First-principles data

| formula | case | method | remark | local band energy relative to EF in cation plane 7, with the defect minus without [eV] | local band energy relative to EF in cation plane 8, with the defect minus without [eV] |
|---|---|---|---|---|---|
| ferroelectric o-phase (Pca21) HfO2 (001) layer between two grounded O-terminated IrO2 (100) contacts | 8 cation planes thick, rutile IrO2 strained to fit the film, abrupt single-domain model, polarization counted from cubic fluorite, polarized from bottom to top, with one O moved from the film's outermost layer into the electrode at the bottom interface, one per 79 Å², neutral cell, planes counted from the interface that the polarization points away from | r2SCAN+rVV10 | not checked against measurements; the electrode is strained by up to 5.1%; the film became distorted at an interface | -0.05 | -0.03 |
| capacitor at V = 0 (film: wurtzite Al0.67Sc0.33N (0001), both electrodes: TiN (111) with Ti termination) | 8 cation planes thick, ordered alloy with zigzag chains of the rarer cation, rock-salt TiN strained to fit the film, abrupt single-domain model, polarized from bottom to top, with one added H atom in the layer of cation plane 3 from the bottom, one per 55 Å², neutral cell, planes counted from the interface that the polarization points away from | r2SCAN+rVV10 | not checked against measurements; the electrode is strained by up to 5.6% | -0.19 | -0.09 |
| a shorted capacitor of polar (Pca21) HfO2 (001) between Pt(110) electrodes | 8 cation planes thick, fcc Pt strained to fit the film, abrupt single-domain model, polarization counted from cubic fluorite, polarized from bottom to top, with one O moved from the film's outermost layer into the electrode at the bottom interface, one per 79 Å², neutral cell, planes counted from the interface that the polarization points away from | r2SCAN+rVV10 | not checked against measurements; the electrode is strained by up to 6.2%; an electrode reconstructed; the defect may be spread over several sites | -0.14 | -0.13 |